Computed values

We ran HSE06-D3(BJ)//r²SCAN+rVV10 with a CCSD(T) cluster correction on the etch step H2O2(g) → H2O (near the surface, with no covalent bond to it) + O (on the site's own Si and its neighbour Si), with the surface's Si-Si parted (the first reaction of H2O2 near the Si-Si back bond of (*O)(*Si)(*SiH)SiH; O inserted in one of its back bonds) on (2×1)-reconstructed Si(100) carrying one H on every dimer atom (cell area 1.18 nm²) (remark: r2SCAN+rVV10 missed its lab check on barriers; another bond may react more easily) and found that its activation barrier (from the adsorbed state) is 0.93 eV, its transition-state energy (relative to the separated reactants) is 0.61 eV, its reverse barrier is 6.57 eV and its overall barrier (largest rise from any state to a later one) is 0.93 eV.
When the reaction O-H* + O-BCl2* → (O)2BCl* + HCl (later ligand exchange; following O-H* + BCl3 → O-BCl2* + HCl; the grafted B is bonded to one O of the surface) on α-cristobalite SiO2(101) with 4.9 single silanols per nm² (1.63 nm² cell) is calculated with rev-vdW-DF2//r²SCAN+rVV10 (remark: r2SCAN+rVV10 missed its lab check on barriers), the activation barrier is 0.74 eV and the reverse barrier (from the adsorbed products) is 0.64 eV.